Q: What does HSE06-D3(BJ)//r2SCAN+rVV10 with a CCSD(T) cluster correction give for the etch step (*Si)(*SiH)2SiF + H2O(g) → (*Si)(*SiH)SiF(OH) + *SiH2 (H2O breaking the Si-Si chain bond) on Si(110) with a monolayer of H (one on each outermost Si atom) (periodic slab with a lateral area of 1.25 nm²) (remark: not checked against measurements)?
A: The ΔE_ads prior to reaction (< 0 when bound) is -0.19 eV and the energy of the product state with respect to the non-interacting reactants is 0.03 eV.

Task: estimate the ωB97M-V//r2SCAN+rVV10 with a CCSD(T) cluster correction result for the ligand transfer F* + HCl → Cl* + HF, which hands Cl to a top Si atom (originally bonded to 3 O and 1 F) on α-cristobalite SiO2(101) at a surface fluorine density of 4.9 nm⁻² (lateral cell area of 1.63 nm²) (remark: not checked against measurements).
Answer: ΔE_ads before reaction (negative if bound) -0.19 eV, reaction energy from the separated reactants to the separated products 0.55 eV, reaction energy to the adsorbed products, referenced to the separated reactants, excluding desorption 0.36 eV and desorption energy (E_des) of the gas-phase product 0.20 eV